{"formula": "AgAlPbSe4", "sg": "I-4", "xc": "SCAN", "average electron effective mass [m₀]": 0.15}
{"formula": "Y2Pt6B", "sg": "Fm-3m", "xc": "DFT (PBEsol)", "near-Fermi-level density of states (DOS, window half-width ≈ 0.2 eV) [states/eV per atom]": 0.638}
{"formula": "HfO3Sr", "sg": "P4mm", "measured": "HfO3Sr (cubic perovskite, Pm-3m): band gap = 6.1 eV", "xc": "HSE06@PBE", "calculated VBM–CBM gap [eV]": 5.56}
{"formula": "Ag2ScAlS2Te2", "sg": "C2", "case": "on the lattice of Ag2AlGaS2Te2", "xc": "HSE06 hybrid DFT", "calculated E_g (direct) [eV]": 2.301}